When the (110) face of Mg1 Sc1 Y2 [P4mm] (slab thickness = 9.9 Å) is calculated with SCAN+rVV10, the density of states N(E) averaged over approximately EF ± 0.2 eV is 1.599 states/eV per atom. We ran HSE06 on a (11-20) film of Ba1 Ge2 Y1 Zn2 (approximately 8 Å thick, indexed in the ordered unit cell, with Hg on the outermost Zn sites) and found that its density of states N(E) averaged over approximately EF ± 0.2 eV is 0.496 states/eV per atom. We ran r2SCAN+SOC on the (010) face of N2 Zr3 [Immm] (slab thickness = 9.0 Å) and found that its density of states N(E) averaged over approximately EF ± 0.2 eV is 0.362 states/eV per atom. We ran HSE06 on As1 C1 Ti2 [R-3m] and found that its density of states N(E) averaged over approximately EF ± 0.2 eV is 0.443 states/eV per atom and its average electron speed at the Fermi level is 4.740 10⁵ m/s.